Calculations on a surface Si atom (bonded to 3 Co and 2 Si, and to I of the adsorbate; 0.1 Å below the adsorbate-free surface's top heavy atom; one of 2 alike) beside intact adsorbed SiI4 on clean CoSi2(111) with the surface stacking sequence Si/Co/Si (coverage 0.91 per nm²) with r²SCAN+rVV10 (remark: at best metastable, as a reacted form is lower) yield a distance from Si to its nearest bonded Co neighbour of 2.19 Å, a maximum bond distance r_max(Si–Co) of 2.31 Å, a d_min(Si–Si) of 2.51 Å, a longest Si–Si bond of 2.58 Å and a Si–I(ads) bond length of 2.72 Å.

With LAK on r²SCAN geometries, we obtain for an O atom (bonded to 2 In, 1 Ga and 1 Zn; 2.95 Å from the defect) at an O vacancy holding two H (charge +2; as one H on metal and a hydroxyl; the missing O was bonded to 1 In, 1 Ga and 1 Zn; nearest metals Zn at 1.9 Å, Ga at 2.1 Å, In at 2.9 Å, Ga at 3.3 Å and Ga at 3.3 Å) in amorphous In-Ga-Zn-O (In:Ga:Zn = 1:2:1) (remark: such values missed their lab check; a learned potential made the glass) a ¹⁷O quadrupolar coupling constant C_Q of 4.04 MHz.

With r²SCAN+rVV10, we obtain for a gain peak (mostly the antisymmetric Si-O stretch of O bonded to two Si) in the infrared difference spectrum (after less before, reacting groups only, field normal to the surface, 20 cm-1 line width) of the step SiMe3(NMe2) → SiMe3* + NMe2* on clean α-quartz SiO2(0001), its surface capped by siloxane (Si-O-Si) bridges (1.4 nm² cell) (remark: not checked against measurements; the product may have lower forms) an IR band strength gained per cell, quoted for a single line with the same peak height of 190 km/mol.

Calculations on Be on Si's site next to Ga on Si's site in 4H-SiC (space group P63mc) (in its lowest form at each charge) with DFT-r2SCAN (remark: the pair may not be bound; not checked against measurements) yield an Ω_rel for q = -2 with E_F at the valence-band maximum of 3.8 Å^3, a V_rel (q = -2, E_F = CBM) of 3.1 Å^3, a biaxial strain coefficient of the formation energy ((001) plane, tensile strain positive) in charge state -2, Fermi energy at the valence-band maximum of 0 meV/%, a dE_f/dε for uniaxial stress ∥ [100] (ε > 0 in tension, q = -2, E_F = E_VBM, min. over orientations) of -34 meV/% and a maximum strain derivative of the defect formation energy over orientations, uniaxial tension along [100], charge state -2, Fermi level at the VBM of 50 meV/%.

Calculations on the first intermediate in the aqueous cleavage of the Si-N bond of Si(NH2)2(OH)-NH2 (a cluster model of silicon nitride) by HF with HCl (3 further explicit waters, etchant at 1 mol/L, its parts already together, associative path; at this point: adduct) with ωB97M-V/SMD//B3LYP-D4 yield a WBI(Si–N_leaving) of 0.45, an IAO charge on the central Si atom of 1.79 e and a net atomic charge of the leaving N from IAO population analysis of -0.77 e.

Calculations on a Ge dangling bond back-bonded to three Ge atoms near the GeO2/Ge(001) interface (0.9 Å into the Ge from interface 1, total charge 0, reaction: among the atoms of Ge• + NH3, a step that breaks Ge-Ge and N-H and forms Ge-H and Ge-N) with LC-ωPBE (remark: one path at one site in one model; a more direct path may be much lower; an end point may not be fully relaxed; may include a change elsewhere in the stack; more than one step, with one saddle converged; not checked against measurements) yield an E_TS − E_IS of 2.18 eV.

Calculations on a defect pair of a H interstitial and Mg incorporated on the Hf sublattice in hafnium zirconate (HfZrO4) (space group Pc, #7) (net spin 1 μB at charge 0 and 0 μB at charge -1, in a metastable form at charge 0) with DD-r²SCAN (remark: one charge is never the lowest (negative U); from an extrapolated curve; such barriers missed their lab check, and real ones can be far lower) yield a ΔE_b for e⁻ capture (Marcus), initial charge state 0 of 2.32 eV.

Calculations on the aqueous conversion of [Co(NO3)3(H2O)3]⁻ (octahedral, quartet, ligand bound by 3 O) to [Co(NO3)3(H2O)]⁻ (capped trigonal prismatic, quartet, ligand bound by 6 O) (balanced by liquid water; ligand, in any protonation state: nitrate) with LC-ωPBE-D3(BJ)/SMD//B3LYP-D4 with no outer waters (remark: not checked against measurements) yield a change in standard Gibbs free energy at 25 °C of -17.7 kJ/mol.

With HISS, we obtain for a defect pair of a Cl interstitial and substitutional Se in diamond cubic elemental silicon (net spin 0 μB at charge +1 and 1 μB at charge 0) (remark: it has rearranged away from the named sites; depends on the cell's size; such values missed their lab check) a Franck–Condon relaxation energy in charge state +1 after a vertical transition from charge state 0 of 0.02 eV, an electron–phonon coupling strength (Huang–Rhys factor) in charge state +1, from the geometry of charge state 0 of 0.60, an effective phonon energy at charge +1, +1/0 configuration coordinate of 29 meV, a Franck–Condon relaxation energy in charge state 0 after a vertical transition from charge state +1 of 0.02 eV, an electron–phonon coupling strength (Huang–Rhys factor) in charge state 0, from the geometry of charge state +1 of 0.56 and an effective phonon energy at charge 0, +1/0 configuration coordinate of 27 meV.

With harmonic transition-state theory on RPBE//rev-vdW-DF2, we obtain for the reaction Ru(cyclo[CH2CHCHCHCHCH])* → Ru* + cyclo[CH2CHCHCHCHCH]* on Ru/Si-terminated CsCl-type RuSi(110) precovered with 14.4 Si per nm² (0.97 nm² cell) (remark: only an estimate, as no saddle converged) a lg(k_fwd/s⁻¹) at 200 °C of -7.5, a lg(k_fwd/s⁻¹) at 300 °C of -3.7, a lg(k_fwd/s⁻¹) at 400 °C of -1.0 and a base-10 logarithm of the per-site reverse rate constant in s⁻¹ at 300 °C and unit coverages of 0.5.

With r²SCAN-D4/SMD//B3LYP-D4, we obtain for the reaction of the H2F3⁻ anion with Si(CH3)(NH2)2–NHSiH3 (model compound for SiCN) that cleaves the Si–N linkage in water (3 further explicit waters, etchant at 1 mol/L, an alternative to the lowest path found, associative path) (remark: this method missed its lab check; rough, as a constrained structure stands in for a saddle; ωB97M-V's Si-N barriers are far below those from measured etch rates) an overall free-energy barrier ΔG‡ (25 °C, largest climb from the reactants or any earlier minimum) of 35.6 kJ/mol.

With DFT-r2SCAN, we obtain for a Ga atom (bonded to 4 O; 3.63 Å from the defect) at an O vacancy holding one H (charge +1; as H on metal; the missing O was bonded to 1 In, 1 Ga and 2 Zn; nearest metals Zn at 1.9 Å, Zn at 1.9 Å, In at 2.2 Å, Ga at 2.5 Å and Ga at 3.6 Å) in amorphous In-Ga-Zn oxide (In:Ga:Zn = 1:4:1) (remark: such values missed their lab check; a learned potential made the glass) a ⁷¹Ga NMR quadrupolar coupling parameter C_Q of 28.4 MHz and a quadrupolar asymmetry parameter η_Q of 0.23.

Calculations on In on Hf's site next to interstitial Cu in monoclinic HfO2 (space group P21/c) (charge +2, atom: In with 7 O at 2.11 to 2.34 Å and 1 Cu at 2.56 Å, part of the defect) with DFT-r2SCAN yield an In Bader charge q (ground state) of 1.98 e.

Calculations on an O atom (bonded to 2 In and 2 Zn; 3.35 Å from the defect) at interstitial H (charge -1; as H on metal; nearest metals In at 1.8 Å, In at 2.0 Å, Zn at 2.9 Å, Zn at 3.1 Å and In at 3.4 Å) in amorphous In-Zn oxide (In:Zn = 2:1) with LAK on r²SCAN geometries (remark: such values missed their lab check; a learned potential made the glass; usually not the lowest form at this charge) yield a ¹⁷O quadrupolar coupling constant C_Q of 1.68 MHz.

Calculations on the reaction Br* + H* → HBr(g) (recombinative desorption) at two top atoms that face each other across a trough (Ge-Br and Sn-H) on H-terminated Ge(110) except at the reaction site (1.36 nm² cell) with RPBE//r²SCAN+rVV10 (remark: r2SCAN+rVV10 missed its lab check on barriers; no saddle was found) yield a forward activation energy of 1.53 eV and an overall barrier height, largest energy difference between any state and a later, higher one, counting desorption of 1.57 eV.

Calculations on diffusion of interstitial S in tantalum mononitride (TaN) (space group P-6m2, #187) (at rest S takes a site of N and pushes that atom out, in the fastest direction, within the (001) plane, under 1 bar of S2, as if the solution stayed dilute and no compound formed) with PBEsol + harmonic transition-state theory on rescaled r²SCAN geometries and vibrations (remark: not checked against measurements; the small cell strains the interstitial, raising its energy; the small cell strains the saddle, raising its energy; a lower path may have been missed) yield a base-10 logarithm of the permeability in atoms per meter per second at 100 °C of -122.6, a base-10 logarithm of the permeability in atoms per meter per second at 400 °C of -60.3 and a base-10 logarithm of the permeability in atoms per meter per second at 800 °C of -31.4.

With DFT-r2SCAN, we obtain for O diffusion along the coincidence interface of Ru(0001) with N-terminated WC-type TaN(0001) (matched at 16:13 surface cells, rotated by 13.9°, TaN strained by 2.2% and 2.2%) (remark: this method missed its lab check; an idealized interface) a segregation energy relative to the most stable site in bulk Ru (negative = favourable) of -2.10 eV.

Calculations on an O atom (in a molecule with no bond to the surface; bonded to C; one of 3 alike) of intact adsorbed tricarbonyl(2,3-dimethylbutadiene)ruthenium on hydroxylated α-Al2O3(0001) surface with 15.3 bridging OH groups per nm² (coverage 0.73 per nm²) with r²SCAN on r²SCAN+rVV10 geometries yield a ground-state q_Bader(O) of -1.15 e, a Bader charge of O with the core hole (hole charge included) of -0.68 e and an extra electrons in the adsorbate's Bader volumes with the core hole relative to the ground state (overestimate of charge transfer) of 0.06.

Calculations on a C atom (bonded to O and 3 C; one of 4 alike) of intact adsorbed Hf(OtBu)4 on (2×2)-O/Ru(0001) (0.25 ML, hcp hollow) (coverage 0.57 per nm²) with PBEsol ΔSCF on r²SCAN+rVV10 geometries (remark: not checked against measurements; a bond of the surface opens) yield a core-level C 1s binding-energy shift (relative to C bonded to O and 3 C in gaseous Hf(OtBu)4, after adding the adsorbate-free surface's work function) of -0.31 eV.

With harmonic transition-state theory on rev-vdW-DF2, we obtain for the conversion of adsorbed C2H4 and adsorbed oxygen into adsorbed CH2CH and adsorbed OH on Rh(100) (remark: this method missed its lab check on barriers) a 200 °C forward rate constant per site at unit coverages, log10(k/s⁻¹) of 1.7, a 300 °C forward rate constant per site at unit coverages, log10(k/s⁻¹) of 3.5, a 400 °C forward rate constant per site at unit coverages, log10(k/s⁻¹) of 4.7 and a base-10 logarithm of the per-site reverse rate constant in s⁻¹ at 300 °C and unit coverages of 1.9.

Calculations on vanadium incorporated on the Si sublattice in disilicon dinitride oxide (Si2N2O) (space group Cmc2_1, #36) (charge -2, spin 3/2, about C1 symmetry, nucleus: O with 1 Si at 1.57 Å and 1 V at 1.92 Å, 1.92 Å from the atom with the most spin) with r²SCAN on HSE06 geometries yield a ¹⁷O quadrupolar coupling constant C_Q of -2.53 MHz and a Voronoi spin population of the atom of 0.054 electrons.

With DD-PBE0 on HSE06 geometries, we obtain for a defect pair of a P vacancy defect and Si incorporated on the Ga sublattice in zinc-blende gallium(III) phosphide (space group F-43m, #216) (charge +1, spin 1/2, about Cs symmetry, nucleus: Ga with 3 P at 2.38 to 2.44 Å, 3.65 Å from the atom with the most spin, mean of 2 alike) (remark: this charge is never the stable one) a Voronoi spin population of the atom of 0.085 electrons.

Calculations on randomly placed Mg atoms on Al sites in RhAl (space group Pm-3m) (11.8 per 100 lattice sites, or 24% of the Al sites, atoms at rest, averaged over directions) with LDA + Kubo-Greenwood on PBEsol geometries (remark: over 15% unsure, as the sampled cells differ; the extrapolation to zero broadening is over 20% unsure) yield a residual resistivity ρ_0 of 5.8 μΩ-cm and a concentration-normalised residual resistivity of the defects of 0.49 μΩ cm per % of sites.

With RPBE on rescaled rev-vdW-DF2 geometries, we obtain for Ir in place of one Pd atom in the top plane of the Pd(111) surface (remark: the same calculation in rev-vdW-DF2 missed its lab check on pure metals) a formation energy of substitutional Ir on the Pd site (referenced to the elemental solids) of 0.87 eV and a segregation energy relative to the equivalent site 4.5 Å below the surface (negative if this site is favored) of 0.44 eV.